[r2SCAN] Ti-Ir-Au compound TiIrAu [C2/m], (100) facet, 13.1 Å film: density of electronic states g(E) within roughly 0.2 eV on either side of the Fermi level = 0.779 states/eV per atom
[HSEsol+SOC] platinum tin selenide PtSnSe [Pca2₁], (100) facet, 6.3 Å film: calculated smallest valence-to-conduction band gap at the same k-point = 0.683 eV
[LDA] PdNi4 [C2/m], (100) surface, 3.6 Å film (remark: doubtful: it includes the strain energy of another functional's geometry): γ_surf = 2.9 J/m²
[PBEsol] zirconium tantalum silicide Zr₃TaSi₂ [Fmm2], (110) facet, 9.0 Å film: γ_surf = 2.4 J/m²